First-principles data

According to r²SCAN, interstitial O near the interface of SiO2 on 4H-SiC(11-20) (1.0 Å into the amorphous SiO2 from interface 2, bonded to 2 Si at charge +2, bonded to 2 Si at charge -2) (remark: one site in one model; includes a wider rearrangement of the stack; its rebonding leaves an atom further out short of a bond; the defect moves or rebonds away from this site; its depth differs with its charge; the same calculation in HSE06 missed its lab check) has a disproportionation energy U_eff for 2 D^q → D^(q+1) + D^(q−1), q = 0 of 0.53 eV.